{"formula": "Cl4Cu2Zn", "sg": "I-42m, tetragonal", "xc": "GGA-PBEsol", "remark": "without LO-TO splitting", "highest-frequency Γ mode without LO–TO splitting [1/cm]": 285}
{"formula": "β-BaO8P2Zr", "xc": "GGA-PBEsol", "remark": "without LO-TO splitting", "highest-frequency Γ mode without LO–TO splitting [1/cm]": 1182}
{"formula": "HgP2", "sg": "Pna21, orthorhombic", "xc": "r²SCAN", "ΔH_f [eV/atom]": -0.01}
{"formula": "Ag2Rh3Zn", "sg": "P4/mmm", "xc": "GGA-PBEsol", "N(E) within ~0.2 eV of E_F [states/eV per atom]": 1.435, "near-E_F spin polarization [%]": -13.29, "G_H [GPa]": 58.97, "aggregate Young's modulus Y (VRH) [GPa]": 160.0, "second-order elastic constant C11 [GPa]": 273.2, "second-order elastic constant C12 [GPa]": 128.4}
{"formula": "As5Ca5P3", "sg": "Cm, monoclinic", "xc": "r²SCAN", "density ρ [g/cm³]": 3.527, "average nearest-neighbor distance [Å]": 2.527, "unit-cell edge length a [Å]": 7.080, "unit-cell parameter b [Å]": 12.23, "c [Å]": 7.650, "∠(a, c) of the conventional cell [°]": 108.3}
{"formula": "PbSnSSe", "sg": "R3m", "xc": "HSE", "calculated VBM–CBM gap [eV]": 0.27}
{"formula": "BiBr3Cl3HgRb", "sg": "P1, triclinic", "xc": "GGA-PBEsol", "remark": "without LO-TO splitting", "highest-frequency Γ mode without LO–TO splitting [1/cm]": 232}
{"formula": "BiK2Te4Y", "sg": "P2/m, monoclinic", "xc": "vdW-DF-C09", "V/N [Å³ per atom]": 35.3}
{"formula": "BiIO2Sn", "sg": "I4mm, tetragonal", "xc": "DFT-LDA", "remark": "doubtful", "direction-averaged hole mass m_h (harmonic mean) [m0]": 1.469}
{"formula": "Mg3YPd4", "sg": "P4/mmm", "xc": "DFT-LDA", "remark": "doubtful: it includes the strain energy of another functional's geometry", "ΔH_f [eV/atom]": -0.75}
{"formula": "BaSrAg4Ge2Si2", "sg": "Amm2", "case": "+4.5% biaxial strain in the (001) plane, other dimensions held", "xc": "r²SCAN", "remark": "without LO-TO splitting", "highest-frequency Γ mode without LO–TO splitting [1/cm]": 281}
{"formula": "Ga2HfN4Zn", "sg": "I-42m, tetragonal", "xc": "DFT-LDA", "calculated direct band gap [eV]": 2.670}